Calculated properties

The initial uptake of tricarbonyl(trimethylenemethane)ruthenium after the inhibitor bis(dimethylamino)dimethylsilane (100 Pa; a full layer wherever it stays) on pristine Mo(110) against a methylated amorphous SiO2 model of SiOCH bearing 2.8 Si-CH3 and 1.4 OH groups per nm² (precursor at 10 Pa) was studied in transition-state theory on r²SCAN+rVV10 (no better than guessing on published processes) (remark: this method missed its lab check on sticking probabilities; first steps on ideal surfaces, not a film's selectivity; one patch of a glass that a learned potential made; the limits are for a further step that takes 1 s or no time; the slab may have a lower form; this approach missed its lab check on selectivity; uptake on Mo(110) may be too high; uptake on SiOCH may be too high), where its lower bound on log10 of the ratio of uptake rates, Mo(110) to SiOCH, at 150 °C equals 20.5 and its maximum log10 ratio of uptake rates, Mo(110) over SiOCH, at 150 °C (upper bound) equals 21.8.